First-principles data

wurtzite gallium arsenide (P63mc) was studied in LDA, where its energy of formation equals -0.32 eV/atom. Measurements on GaAs (F-43m) find a formation enthalpy of -17 kcal/mol, or -0.369 eV/atom (298 K).

Ir8GeSi7 (Cm) was studied in LDA (remark: doubtful: it includes the strain energy of another functional's geometry), where its energy of formation equals -0.66 eV/atom.

Within LDA, CaF2-type nickel disilicide is found to have an energy of formation of -0.46 eV/atom. Measurements on NiSi2 (Fm-3m) find a formation enthalpy of -20.7 kcal/mol, or -0.299 eV/atom (CaF2 type).

MoReSe4 (P-6m2) was studied in PET-OMat-S (machine-learned potential) (remark: doubtful: it includes the strain energy of another functional's geometry), where its energy of formation equals -0.37 eV/atom.

K2CuFeBr6 (P4/mmm) was studied in AM05, where its energy of formation equals -1.02 eV/atom.

Within PET-OMat-S (machine-learned potential), MoIrSiGe (Pmm2) is found to have an energy of formation of -0.18 eV/atom.

GeTaCSn (Pmm2) was studied in optB86b-vdW (remark: doubtful: it includes the strain energy of another functional's geometry), where its energy of formation equals 0.55 eV/atom.

Cs2Te (P63/mmc) was studied in PBE+D3, where its energy of formation equals -1.03 eV/atom. Experimentally, Cs2Te (Pnma) has a formation enthalpy of -361.42 kJ/mol (solution calorimetry).

Within PBEsol, MgBe4SSe4 (Imm2) is found to have an energy of formation of -0.90 eV/atom.

Within SevenNet-0 (machine-learned potential), LiGaZr2O6 (P4/mmm) is found to have an energy of formation of -2.11 eV/atom.

TiNbRu2 (P4/mmm) was studied in revTPSS (remark: doubtful: it includes the strain energy of another functional's geometry), where its energy of formation equals -0.46 eV/atom.

Ga3B2P5 (R3m) was studied in r²SCAN+rVV10 (remark: doubtful: it includes the strain energy of another functional's geometry), where its energy of formation equals -0.25 eV/atom.

Fe2Mn3O8 (Cmce) was studied in PBE+U, where its energy of formation equals -1.78 eV/atom.

Within LDA, an atomically thin sheet of TaWTe4 (remark: doubtful: it includes the strain energy of another functional's geometry) is found to have an energy of formation of -0.13 eV/atom.

fluorite-type tin dioxide was studied in PBE (remark: doubtful: it includes the strain energy of another functional's geometry), where its energy of formation equals -1.31 eV/atom. As measured, SnO2 (P42/mnm) has a formation enthalpy of -1.995 eV/atom (298 K).

Within PBEsol, LiAlFe4Se8 (F-43m) is found to have an energy of formation of -0.41 eV/atom.

Within r2SCAN, BaHfS3 (P3m1) is found to have an energy of formation of -1.80 eV/atom.

VTa2NbS8 (Pmmm) was studied in LDA (remark: doubtful: it includes the strain energy of another functional's geometry), where its energy of formation equals -1.01 eV/atom.

NbNiAl2 (I-4m2) was studied in r2SCAN, where its energy of formation equals -0.28 eV/atom.

Sr2ZrRuO6 (Pmm2) was studied in PBE, where its energy of formation equals -2.52 eV/atom.

CsRbPb2Cl6 (P4/mmm) was studied in PBE (remark: doubtful: it includes the strain energy of another functional's geometry), where its energy of formation equals -1.55 eV/atom.

Within PET-MAD-S 1.6 (machine-learned potential), Ti4MoC5 (R-3m) is found to have an energy of formation of -0.86 eV/atom.

Ta4W4SiCN4 (C222) was studied in MACE-MPA-0 (machine-learned potential), where its energy of formation equals -0.29 eV/atom.

SnMoS4 (P-6m2) was studied in PET-OMat-S+D3(BJ) (machine-learned potential), where its energy of formation equals -0.53 eV/atom.

SrRuPt (Imma) was studied in PBE (remark: doubtful: it includes the strain energy of another functional's geometry), where its energy of formation equals -0.24 eV/atom.

sulvanite-type Cu3NbS4 (P-43m) was studied in PBEsol, where its energy of formation equals -0.63 eV/atom.

Within vdW-DF-C09, Cd3Sn5O8 (Fmm2) is found to have an energy of formation of -1.19 eV/atom.

CsKAu2 (P4/mmm) was studied in PBEsol+D3(BJ) (remark: doubtful: it includes the strain energy of another functional's geometry), where its energy of formation equals -0.06 eV/atom.

CaMgAsI (Pmm2) was studied in MS2 (remark: doubtful: it includes the strain energy of another functional's geometry), where its energy of formation equals -0.95 eV/atom.

Mn2NiAuBi2 (R3m) was studied in revPBE (remark: doubtful: it includes the strain energy of another functional's geometry), where its energy of formation equals 0.06 eV/atom.

Hf3Mn2Cu9P7 (Amm2) was studied in PBE, where its energy of formation equals -0.38 eV/atom.

Ba2ZrTe4 (I4/mmm) was studied in PBEsol (remark: doubtful: it includes the strain energy of another functional's geometry), where its energy of formation equals -1.27 eV/atom.